DFT results

Calculations on CrPt12Zn3 (P4/mmm) with LDA (VWN) yield a net magnetic moment of 0.13 μB/atom.

With EAM (force field), we obtain for the Fe-Pd-Ni compound Fe<sub>5</sub>PdNi<sub>6</sub> (Cmmm) (uniaxially strained by -1.5% along [100]) a volume of 11.6 Å³/atom.

With MACE-MPA-0 (machine-learned potential), we obtain for strontium nickel niobium oxide (Sr<sub>3</sub>NiNb<sub>2</sub>O<sub>9</sub>) (P-3m1) a shear modulus (Hill average) of 71.71 GPa, a Young's modulus (Hill average) of 183.8 GPa, an elastic constant C11 of 236.5 GPa, an elastic constant C12 of 93.38 GPa, an elastic constant C13 of 89.76 GPa and an elastic constant C33 of 240.2 GPa.

Calculations on Al<sub>3</sub>BAs<sub>3</sub>Sb (Amm2) (uniaxially strained by -3% along [001]) with r2SCAN yield a theoretical smallest direct gap of 1.004 eV.

Calculations on tin lead oxide (SnPb<sub>5</sub>O<sub>8</sub>) (P-1) with PBE0 yield a theoretical band gap of 4.20 eV.

Calculations on ordered Ge<sub>0.5</sub>Si<sub>0.5</sub>O<sub>2</sub> (Fdd2) (+3% [001] uniaxial strain, lateral dimensions fixed) with HSE06 yield a theoretical band gap of 6.18 eV.

With PET-OMat-S (machine-learned potential), we obtain for titanium molybdenum germanide (TiMoGe) (Pnma) (uniaxially strained by +2% along [010]) a volume of 16.1 Å³/atom.

Calculations on A15 Mo<sub>3</sub>Si (Pm-3n) with rSCAN (remark: doubtful) yield a density of states within about 0.2 eV of the Fermi level of 0.475 states/eV per atom.

With HSE06+D3(BJ), we obtain for VMoS<sub>3</sub>Se (P3m1) a formation energy of -1.02 eV/atom.

Calculations on calcium mercury oxide (Ca<sub>2</sub>HgO<sub>3</sub>) (P-3m1) with LDA+U yield a mean electron effective mass of 0.36 m_e.

Calculations on ScB<sub>3</sub>N<sub>4</sub> (Amm2) with PBEsol yield a volume of 8.0 Å³/atom.

Calculations on the Pd-Co-Au compound PdCoAu<sub>6</sub> (I4/mmm) with PBEsol yield a formation energy of 0.06 eV/atom.

With r2SCAN, we obtain for copper titanium fluoride (Cu<sub>2</sub>TiF<sub>6</sub>) (P-31m) a formation energy of -2.55 eV/atom.

Calculations on potassium neodymium selenide (KNdSe<sub>2</sub>) (R-3m) with MS1 (remark: not the ground state) yield a net magnetic moment of 0.75 μB/atom.

With PBEsol+SOC, we obtain for the Pu-Ga compound PuGa<sub>2</sub> (P6/mmm) (+1.5% (11-20) biaxial strain) a net magnetic moment of 1.66 μB/atom.

With PBEsol, we obtain for ZnGeF6 (P-31c) a theoretical band gap of 4.28 eV.